| Compound | Case | observed | Functional | Electronic permittivity |
|---|---|---|---|---|
| B1 lithium hydride | on the r2SCAN structure | electronic permittivity = 3.61 | r2SCAN with independent particles and r2SCAN's gap | 3.81 |